Calculated properties

NbS2Br2 in P-1, sheet, 1 layer by r2SCAN+D3(BJ) → ionization potential 5.88 eV
ordered Mg0.5Cd0.5Se in R3m, No. 160, (11-20) facet, 4.3 Å film by DFT-PBE → ionization potential 6.10 eV
Sb2Te3, freestanding sheet by DFT-PBE → ionization potential 5.03 eV
ordered Ga0.5Sc0.5N in R3m, No. 160, (11-20) facet, 5.0 Å film by DFT-PBEsol → ionization potential 4.31 eV
ordered Mg0.5Hg0.5O in P3m1, No. 156, (11-20) facet, 5.1 Å film by DFT-PBEsol → ionization potential 5.81 eV
As2S3, neutral V_S defect (site 2 of 2) in a sheet, 30-atom cell by hybrid DFT (HSE06) → ionization potential 6.36 eV
ordered In0.5Al0.5N in I-42d, No. 122, (110) facet, 8.3 Å film by hybrid DFT (HSE06) → ionization potential 5.97 eV
Ca2SnO4 in Pbam, No. 55, (100) facet, 8.6 Å film by PBE+rVV10L → ionization potential 5.63 eV
Sb2S3 in R-3m, No. 166, freestanding sheet, 2 layers by DFT (LDA) → ionization potential 5.85 eV
α-quartz SiO2 in P3_221, No. 154, (0001) facet, 9.1 Å film by r2SCAN+D3(BJ) → ionization potential 8.70 eV [experiment: SiO2 (amorphous): ionisation energy = 9.4 eV]
Rb2PtC2 in P-3m1, No. 164, (11-20) facet, 8.2 Å film by DFT-PBEsol → ionization potential 2.42 eV
HfTiO4 in P21212, (010) surface, 10.1 Å film by rev-vdW-DF2 → ionization potential 7.00 eV
HfO2 in P-3m1, sheet, 1 layer by HSE06@PBE → ionization potential 9.14 eV
ordered ZnS0.5Se0.5 in P3m1, No. 156, (11-20) facet, 3.9 Å film by HSE06@PBE → ionization potential 6.91 eV
β-Ge3N4, (0001) facet, 6.2 Å film by DFT-PBEsol → ionization potential 6.27 eV
Li2HCl in R-3m, (10-10) surface, 4.8 Å film by HSE06@PBE → ionization potential 6.44 eV
MgGeN2 in P3m1, No. 156, (11-20) facet, 8.1 Å film by r2SCAN+D3(BJ) → ionization potential 5.05 eV
ZrGeTe4 in Cmc21, (110) surface, 3.9 Å film by DFT-PBE → ionization potential 5.03 eV
ScN, film with its surfaces parallel to the (001) planes, about 9 Å thick by TPSS → ionization potential 3.45 eV
BAlNP in R3m, No. 160, (11-20) facet, 6.3 Å film by HSE06@PBE → ionization potential 5.74 eV
A-type Y2O3, (0001) facet, 17.4 Å film by DFT (LDA) → ionization potential 6.65 eV
ordered MoSe0.5S1.5 in Cm, No. 8, freestanding sheet, 1 layer by PBE+D3(BJ) → ionization potential 5.71 eV
Bi2Sb2SeSTe4, freestanding sheet by HSEsol (remark: doubtful) → ionization potential 5.24 eV
CrOCl in Pmmn, No. 59, freestanding sheet, 2 layers by vdW-DF-C09 → ionization potential 5.58 eV
GaAl2N2As in P2_1, No. 4, (100) facet, 10.3 Å film by PBE+D3(BJ) → ionization potential 5.33 eV
wurtzite InP in P6_3mc, No. 186, (11-20) facet, 4.2 Å film by DFT-PBE → ionization potential 5.58 eV [experiment: InP (F-43m): ionisation energy = 5.75 eV]
wurtzite CdTe in P63mc, (10-10) surface, 16.2 Å film by revPBE → ionization potential 5.25 eV [experiment: CdTe (F-43m): ionisation energy = 5.8 eV]
MoSeS, freestanding sheet by WC (remark: doubtful) → ionization potential 5.75 eV
HgGeSe2 in Pmn2_1, No. 31, (100) facet, 3.9 Å film by DFT-PBEsol → ionization potential 5.53 eV
TiSiC2 in P6_3mc, No. 186, (11-20) facet, 8.0 Å film by hybrid DFT (HSE06) → ionization potential 4.73 eV
BiSbTe3 in R3m, sheet, 1 layer by PBE+D3(BJ) → ionization potential 5.10 eV
BaCd2P2 in P-3m1, No. 164, (10-11) facet, 6.9 Å film by LAK → ionization potential 3.78 eV